Simulation summary

Calculations on Si substituting for Al (site 8 of 15) in Co4Al13 (Pnnm) (1 in 78) with SOGGA11 yield a DOS within ~0.4 eV of EF of 0.317 states/eV per atom.
Calculations on a Bi dopant on a Pd site (BiPd) (site 2 of 2) in TiAl3-type Pd₃In (1 in 24) with optPBE-vdW yield a DOS within ~0.4 eV of EF of 0.459 states/eV per atom.